Calculated properties

an adsorbed magnesium cluster of 4 atoms on clean ZrN(100) (most stable flat-lying geometry) was studied in r²SCAN+rVV10, where its shortest Mg-Mg internuclear distance in the cluster equals 3.09 Å, its min. distance to a surface nitrogen atom equals 2.20 Å, its net Hirshfeld spin moment of the cluster equals 0.4 μB and its energy to detach the cluster from the support with its shape held frozen (positive if bound) equals 6.42 eV.